DFT results

a free-standing (110) film of 6 cation layers cut from rutile (P42/mnm) TiO2, 2×1 cell, bare, doped with 1 Be for Ti and 1 O vacancy per 38 Å² cell, dopants in the outermost cation layer by PBEsol on r²SCAN+rVV10 geometries (remark: not checked against measurements) → solution energy (taking up wurtzite BeO and giving off rutile TiO2) 1.170 eV per Be, ΔE<sub>vac</sub>(doped) − ΔE<sub>vac</sub>(undoped) with ΔE<sub>vac</sub> taken as dopant-side face minus far face 0.09 eV